First-principles data

VGe [P2_13]
functional: DFT (r2SCAN)
vanadium electric field gradient (V_zz): 0.36 ×10²¹ V/m²
η_Q(V): 0.00
absolute value of the nuclear quadrupole coupling constant of vanadium: 0.449 MHz
highest V NQR frequency: 0.096 MHz
germanium electric field gradient (V_zz): -8.48 ×10²¹ V/m²
η_Q(Ge): 0.00